{"formula": "Si(100)-(2×1), with one NH2 and one H on each dimer, and every NH2 on the same side of the row", "case": "surface N atom (bonded to 2 H and Si, and to Si of the adsorbate; donating an H bond to N; 0.1 Å below the adsorbate-free surface's top heavy atom) beside intact adsorbed SiH2I2, coverage 0.85 per nm²", "xc": "r²SCAN+rVV10", "remark": "at best metastable, as a reacted form is lower", "shortest bond length N-H [Å]": 1.02, "longest bond length N-H [Å]": 1.03, "bond length N-Si [Å]": 1.83, "bond length N-Si (to the adsorbate) [Å]": 2.06, "hydrogen-bond length from H to its acceptor (donated to N) [Å]": 2.28}
{"formula": "bare β-Si3N4(0001)", "case": "N atom (bonded to 2 H and N, and to Si of the surface; donating 2 H bonds to N) of intact adsorbed N2H4, coverage 0.67 per nm²", "xc": "r²SCAN+rVV10", "remark": "the surface is metastable, as it has a lower form", "shortest bond length N-H [Å]": 1.03, "longest bond length N-H [Å]": 1.05, "bond length N-N [Å]": 1.46, "bond length N-Si (to the surface) [Å]": 1.84, "shortest hydrogen-bond length from H to its acceptor (donated to N) [Å]": 1.79, "height above the adsorbate-free surface's top heavy atom [Å]": 1.1}